| crystal | space group | functional | K_0 [GPa] |
|---|---|---|---|
| Cs2Ti2Te3Se | P1 | r2SCAN | 13 |
| orthorhombic Hg₄MgSTe₄ | Imm2 | PBEsol | 43 |
| La8Pt2Se2TeS3 | C2/m | PET-MAD-S 1.6 (machine-learned potential) | 69 |
| RbBrF | I4/mmm | HSE06 | 19 |